wurtzite AlN with Yb on 16.7% of the cation sites, stress-free, one quasi-random Al40Yb8N48 cell
functional: r2SCAN+rVV10
mean atomic charge of Al from Bader analysis: 2.49 e
mean atomic charge of Yb from Bader analysis: 1.92 e
mean atomic charge of N from Bader analysis: -2.40 e